DFT results

ZB GaAs, vacancy on the Ga sublattice, total spin moment of 3 μB in the 0 charge state and 2 μB in the -1 charge state | r2SCAN + one-dimensional multiphonon theory with HSE06 coupling (remark: the spin is unsure; the carrier changes its orbital on the way; from an extrapolated curve; near or past the s-wave limit, so it only shows fast capture; such values missed their lab check badly, and real capture can be far faster) | direct multiphonon capture cross-section at 300 K (hole capture at charge -1): 4.8e-14 cm²
(3-aminopropyl)triethoxysilane adsorbed on 4H-SiC(0001), with one OH on each top Si atom, undissociated, 0.56 molecules/nm² | r2SCAN+rVV10 (remark: not checked against measurements; an idealized termination) | adsorption energy (negative if bound): -1.24 eV